Computed values

When the reaction Hf(NMe2)4 → HfC8H24N4(H)* (in which the surface's O-H bond parts, with what it took from the surface in brackets; Hf(NMe2)4 = tetrakis(dimethylamido)hafnium) at a full inhibitor layer of butanoic acid (bound by nPrCOOH + OH* → C4H7O2* + H2O; 5.0 per nm²) on amorphous HfO2 with 6.7 OH per nm² (1.19 nm² cell) is calculated with rev-vdW-DF2//r²SCAN+rVV10 (remark: not checked against measurements; a higher saddle may lie on the way; a surface atom is drawn up, over an unknown barrier; an unconfirmed saddle; one patch of a glass that a learned potential made), the transition-state energy (relative to the separated reactants) is 2.58 eV and the activation barrier (from the adsorbed state) is 3.20 eV.
When the reaction Al(iBu)3 → Al(iBu)2* + iBu* (Al(iBu)3 = triisobutylaluminium) at a full inhibitor layer of (dimethylamino)trimethylsilane (bound by SiMe3(NMe2) → SiC5H14N* + ½ H2; 1.9 per nm²), less one molecule per cell, on bare Ru(0001) (1.57 nm² cell) is calculated with rev-vdW-DF2//r²SCAN+rVV10 (remark: not checked against measurements; from a constrained structure, not a true saddle), the transition-state energy (relative to the separated reactants) is -1.97 eV.
We ran rev-vdW-DF2//r²SCAN+rVV10 on the reaction Ru(tmm)(CO)3 → Ru(tmm)(CO)2* + CO* (Ru(tmm)(CO)3 = tricarbonyl(trimethylenemethane)ruthenium) at a full inhibitor layer of butylsilane (bound by SiH3(nBu) → SiC4H11* + ½ H2; 5.6 per nm²) on pristine TiN(100) (surface cell area 1.78 nm²) (remark: not checked against measurements; from a constrained structure, not a true saddle) and found that its transition-state energy (relative to the separated reactants) is 5.60 eV and its shift of the transition-state energy by the inhibitor (inhibited less uninhibited surface, each at its best site) is 5.90 eV.
When the reaction HfCp2Me2 → Hf(C5H5)2Me* + Me* (HfCp2Me2 = bis(cyclopentadienyl)dimethylhafnium) at a full inhibitor layer of butanethiol (bound by BuSH → C4H9S* + ½ H2; 6.1 per nm²) on bare W(110) slab (surface cell area 1.48 nm²) is calculated with r²SCAN+rVV10 (remark: not checked against measurements; a surface atom is drawn up, over an unknown barrier; from a constrained structure, not a true saddle), the transition-state energy (relative to the separated reactants) is 7.92 eV and the activation barrier (from the adsorbed state) is 8.36 eV.
When the reaction Si2Cl6 → Si(SiCl3)Cl2* + Cl* at a full inhibitor layer of aniline (bound by aniline → C6H6N* + ½ H2; 5.4 per nm²), less one molecule per cell, on bare Cu(111) slab (surface cell area 1.48 nm²) is calculated with r²SCAN+rVV10 (remark: not checked against measurements), the transition-state energy (relative to the separated reactants) is 1.45 eV, the activation barrier (from the adsorbed state) is 1.89 eV, the shift of the transition-state energy by the inhibitor (inhibited less uninhibited surface, each at its best site) is 1.46 eV and the reaction energy (from the separated reactants to the adsorbed products) is -0.49 eV.